Crystal; Space group; Case; Method; Remark; Result
F6HgMo; R-3m, rhombohedral; -; PET-MAD-S 1.6 (machine-learned potential); doubtful: it includes the strain energy of another functional's geometry; formation energy from the elements -2.32 eV/atom
Ba2CaS3; P-3m1, trigonal; -; r2SCAN meta-GGA; -; formation energy from the elements -2.40 eV/atom
HS2V; R3m, rhombohedral; in the NbS2H lattice; HSE06+D3(BJ); doubtful: the result may have an error that comes from the set-up or the analysis; elastic stiffness coefficient c44 19.89 GPa
Pt3S5Se5Sn2; P3m1, trigonal; at 8 GPa; vdW-DF3-opt2; -; calculated bandgap energy 0.00 eV
Cd6PtRh2; P-3m1, trigonal; -; SOGGA11; -; average volume per atom 18.9 Å³/atom
Se2Sn3Te4Zn3; C2/m, monoclinic; -; TM; -; DOS within ~0.4 eV of E_F 0.251 states/eV per atom
Nb2PdSe6; C2/m, monoclinic; -; r2SCAN meta-GGA; -; DOS within ~0.2 eV of E_F 0.516 states/eV per atom
GeNiZr; Pnma, orthorhombic; -; r2SCAN meta-GGA; -; DOS within ~0.4 eV of E_F 0.429 states/eV per atom